| compound | space group | case | method | mean distance to the nearest neighbour [Å] | distance between the film's outermost nuclei [Å] | shortest distance between two atoms [Å] |
|---|---|---|---|---|---|---|
| MoAs | P63/mmc | (11-20) surface, 6.6 Å film | PBEsol | 2.468 | 5.634 | 2.413 |